OsC3O3I3 (space group P-1), species: CO, start: crystal by r2SCAN+D3 (remark: the crystal is unstable) -> CO release energy 1.30 eV per molecule
CuHgPS4 (space group Pna21) by r2SCAN -> clamped-ion permittivity ε∞ computed with the r2SCAN functional 7.31
V2Zn4O (space group R-3m) by r2SCAN -> cell volume per atom 12.7 A^3/atom
NpRh2Al2 (space group I4/mmm) by PBE -> maximum atomic magnetic moment μ_max 3.57 μB, magnetisation μ0M 0.00 T, spin polarization ratio at the Fermi energy (absolute value) 0.0 %, lowest energy among non-FM spin configurations, referenced to FM -39 meV per magnetic atom
Nd2MgSiO6 (space group P21/c) by PBE -> E_f -3.06 eV atom⁻¹
Zr4CoSi (space group I422) by r2SCAN -> total magnetic moment per atom 0.00 Bohr magnetons per atom
CsH3 (space group R3m) by r2SCAN+rVV10 -> E_f -0.12 eV atom⁻¹
Tl2Hg5Te6 (space group C2/c) by r2SCAN -> density ρ 7.12 g/cm^3, energy relative to the most stable decomposition products 70 meV/atom, crystal binding energy relative to isolated atoms 1.72 eV atom⁻¹
KMoO3 (space group Pm-3m) by r2SCAN (remark: the magnetic order is undecided) -> maximum atomic magnetic moment μ_max 0.08 μB, magnetisation μ0M 0.03 T, spin polarization ratio at the Fermi energy (absolute value) 4 %, lowest energy among non-FM spin configurations, referenced to FM 0.0 meV per magnetic atom
Ru2TiSi (space group Fm-3m) by HSE06 -> calculated direct band gap 1.25 eV
NiSbF8 (space group C2/m) by r2SCAN+U -> total magnetic moment per atom 0.10 Bohr magnetons per atom
rock-salt europium sulfide (space group Fm-3m) by r2SCAN -> maximum atomic magnetic moment μ_max 6.79 μB, magnetisation μ0M 1.61 T, spin polarization ratio at the Fermi energy (absolute value) 87 %, lowest energy among non-FM spin configurations, referenced to FM 27 meV per magnetic atom; vs expt.: saturation magnetisation 1.488 T (low temperature, T to 0 K)
YZnPO (space group R-3m) by r2SCAN -> compression modulus 108 GPa
MgV3O6 (space group P21) by r2SCAN+D3 -> maximum atomic magnetic moment μ_max 1.33 μB, magnetisation μ0M 0.60 T, spin polarization ratio at the Fermi energy (absolute value) 100 %, lowest energy among non-FM spin configurations, referenced to FM 11 meV per magnetic atom
Sr2PbTiO6 (space group I4/m) by r2SCANh -> cell volume per atom 13.1 A^3/atom
Li2PO2N (space group Cmc21), gap: HSE06, wavelength: 589, thickness: 500 by r2SCAN with independent particles and HSE06's gap, where absorption reaches 1 per μm (remark: by direct transitions alone, 0.74 eV above the indirect gap) -> absorption onset (α = 1 μm⁻¹) 8.31 eV